DFT (r2SCAN) run on Cs2RbLaF6 (P21/c) finished: electron effective mass m* = 0.51 mₑ
r2SCAN+rVV10 run on C8H8Br2O2 (P2_1/c, No. 14) finished: electron effective mass m* = 2.00 mₑ
r2SCAN+rVV10 run on Au2BaS4Si (I222, No. 23) finished: electron effective mass m* = 0.34 mₑ
DFT (r2SCAN) run on La6O8Se (R-3, No. 148) finished: electron effective mass m* = 1.30 mₑ
r2SCAN+rVV10 run on At2Cr (C2/m, No. 12) finished: electron effective mass m* = 0.94 mₑ
DFT (r2SCAN) run on F6PbRa2 (Immm, No. 71) finished: electron effective mass m* = 0.98 mₑ
DFT (r2SCAN) run on K3NaO8Te2 (P-3m1, No. 164) finished: electron effective mass m* = 0.60 mₑ
DFT (r2SCAN) run on BaIrO5Rb2 (Immm, No. 71) finished: electron effective mass m* = 2.60 mₑ
DFT (r2SCAN) run on Cd5(PO4)3Cl (P63/m) finished: electron effective mass m* = 0.37 mₑ
r2SCAN+U run on Ag3Ni2F7 (I4/mmm) finished: electron effective mass m* = 0.48 mₑ
r2SCAN+U+rVV10 run on Br4NiRbTl (P2_1/m, No. 11) finished: electron effective mass m* = 20.00 mₑ
DFT (r2SCAN) run on CaO6TeTi (P-31c, No. 163) finished: electron effective mass m* = 1.30 mₑ